SOGGA run on WTa₄ in R3̄m, uniaxially strained by -4.5% along [112̄0] finished: density of states within about 0.2 eV of the Fermi energy = 1.025 states/eV per atom, total energy per atom referenced to zero strain = 22.99 meV per atom, uniaxial tensile stress (negative in compression) = -9.089 GPa
optB86b-vdW run on MoPt2Au2 in P-3m1, +2% uniaxial strain along [1-100] finished: density of states within about 0.2 eV of the Fermi energy = 0.864 states/eV per atom
DFT-HSE06 run on PbHgSSe in P6₃mc finished: theoretical density = 6.658 g/cm3, average nearest-neighbor distance ⟨d_NN⟩ = 2.684 Å, a-axis length = 4.227 Å, lattice parameter c = 16.72 Å, average distance from the Pb site to its 4 nearest neighbors = 2.979 Å
r²SCAN+rVV10 run on MoSnTe₄ in Cm finished: theoretical density = 7.042 g/cm3, average nearest-neighbor distance ⟨d_NN⟩ = 2.770 Å, a-axis length = 13.02 Å, unit cell dimension b = 3.707 Å, lattice parameter c = 7.257 Å, lattice parameter β (conventional cell) = 102.5 degrees
DFT-PBEsol run on SnCa₂F₈ in C2/m, strained +0.75% in shear between [010] and [001] finished: lowest optical phonon frequency at Γ (imaginary shown as negative) = 102.0 cm⁻¹, average high-frequency dielectric constant = 2.299, orientationally averaged refractive index in the long-wavelength limit = 1.516
PET-OMat-S (machine-learned potential) run on In2S in Cmcm, -1.5% biaxial strain in the (001) plane (remark: without LO-TO splitting) finished: maximum zone-center phonon frequency (no LO-TO splitting) = 147 cm⁻¹
Stillinger-Weber (force field) run on Zn₂CdS₂Te in P3m1 (remark: without LO-TO splitting) finished: maximum zone-center phonon frequency (no LO-TO splitting) = 425 cm⁻¹
GLLB-SC run on Mg3Sb2 in P-3m1 finished: theoretical band gap = 1.02 eV; vs measured: band gap = 0.82 eV (α, 298 K)
DFT-PBEsol run on Ga₂Al₂N₂AsSb in Pmm2 finished: volume per atom = 17.7 Å³/atom
DFT-HSE06 run on Ga₄Ni₄SiGe in C2/m finished: ΔE_f = -0.41 eV atom⁻¹
DFT-PBEsol run on Pb₅Se₄Te in R3̄m, biaxially strained by +2% in the (0001) plane, cell otherwise fixed (remark: without LO-TO splitting) finished: maximum zone-center phonon frequency (no LO-TO splitting) = 136 cm⁻¹
DFT (LDA) run on MoMnTa₈ in P1̄ finished: density of states within about 0.2 eV of the Fermi energy = 0.926 states/eV per atom